Calculated properties

According to r2SCAN+rVV10, a surface Cu atom (bonded to 9 Cu, and to O of the adsorbate; 0.1 Å above the adsorbate-free surface's top heavy atom; one of 4 alike) beside the adsorbed product of the step O2 → O* + O* (O2 dissociates at its O-O bond) on bare Cu(111) (coverage 1.14 per nm²) (remark: the product may have lower forms) has a minimum bond distance r_min(Cu–Cu) of 2.46 angstrom, a longest Cu–Cu bond length of 2.70 angstrom and a bond length between surface Cu and adsorbate O of 1.87 angstrom.